Calculated properties

C9H14Cl6N2O4 in P21 by r2SCAN+rVV10 → 2p orbital population per C atom (occupied states) 2.5, carbon 2p band centre (filled states only, valence band top at zero) -5.02 eV, 1s orbital population per H atom (occupied states) 0.6, hydrogen 1s band centre (filled states only, valence band top at zero) -5.39 eV, 2p orbital population per O atom (occupied states) 4.7, oxygen 2p band centre (filled states only, valence band top at zero) -2.46 eV